DFT results

rev-vdW-DF2 gives a neutral Te monovacancy in WTaS3Te (space group P3m1, no. 156) (24-atom host supercell, chemical potentials taken from the elemental phases) (remark: doubtful: the cell isn't fully relaxed) a ΔE_f of 2.1 eV.
PBE+D4 predicts that a neutral As-on-Al antisite (site 2 of 4) in GaAl4As3Sb2 (space group Cm) (30-atom cell, from the pure elements) (remark: doubtful: it includes the strain energy of another functional's geometry) has a ΔE_f of 1.7 eV.
PBE+D3(BJ) gives a neutral Sn monovacancy (site 1 of 2) in tin zinc oxide Sn3ZnO4 (space group Pmm2, no. 25) (32-atom host supercell, chemical potentials taken from the elemental phases) a ΔE_f of 2.2 eV.
PET-OMat-S (machine-learned potential) predicts that a neutral Zr-on-Hg antisite defect in Zr4CuHg intermetallic (space group P4/mmm, no. 123) (24-atom host supercell, chemical potentials taken from the elemental phases) has a ΔE_f of 0.8 eV.
DFT (PBEsol) predicts that a neutral B interstitial in CsCl-type RhMg (space group Pm-3m, no. 221) (Mg-rich limit, 32-atom supercell) (remark: doubtful: it includes the strain energy of another functional's geometry) has a ΔE_f of -0.4 eV.
DFT-LDA predicts that a neutral W monovacancy in iridium tungsten oxide IrWO5 (space group Amm2, no. 38) (28-atom host supercell, chemical potentials taken from the elemental phases) (remark: doubtful: it includes the strain energy of another functional's geometry) has a ΔE_f of 10.0 eV.
DFT (PBEsol) predicts that a neutral Ge vacancy (site 7 of 10) in SnGe10Si (space group Pm) (24-atom cell, from the pure elements) (remark: doubtful: it includes the strain energy of another functional's geometry) has a ΔE_f of 1.4 eV.
PET-OMAD-S (machine-learned potential) predicts that a neutral N monovacancy in ZrHfCN (space group R3m, no. 160) (28-atom host supercell, chemical potentials taken from the elemental phases) has a ΔE_f of 3.7 eV.